Within DFT (r2SCAN), TiTlSbO6 (P312) is found to have a m* of holes parallel to the (001) plane of 7.9 m₀ and a m_h* (∥ c) of 1.9 m₀.
Tl2Cu2NiF6 (C2/m) was studied in r2SCAN+U, where its b-axis hole mass m_h,b equals 28 m₀ and its m_h* (15° from c*) equals 30 m₀.